DFT results

compound, symmetry, system, theory, work function φ [eV]
Sr4Ca3Zn2, #12, "(010) surface, 4.2 Å film", r²SCAN, 2.45
Rh2In2Sn, #127, "(100) surface, 10.6 Å film", optPBE-vdW, 4.56
MoRu4Al3, #139, "(100) surface, 4.2 Å film", HSE06, 4.69
Sc4RuCo, #97, "(100) surface, 15.6 Å film", r2SCAN+rVV10, 2.58
TaCu2, #191, "(11-20) surface, 4.2 Å film", r2SCAN+SOC, 4.66
TiNb2Si6, #21, "(001) surface, 6.6 Å film", HSE06, 3.96
Ti5In2Sn, #139, "(100) surface, 4.1 Å film", PBEsol, 4.20
Ta4Rh, -, "(110) film, about 10 Å thick ({310} on the underlying cubic axes), with Nb for the outermost Ta", HSE06, 3.76
Sc2AgGa, #123, "(110) surface, 4.7 Å film", LDA, 4.03
NbMo2Se4Te2, -, "Bi substitutional on Mo (BiMo) (next to 6 Se) in a sheet, 1 in 6", N12, 4.88
LaRuFeP2, I-4m2, "(100) surface, 3.9 Å film", PBEsol, 4.47
LaPdGe2Si, -, "slab cut parallel to the (100) plane, about 11 Å thick (on the ordered crystal's own axes)", vdW-DF2, 4.19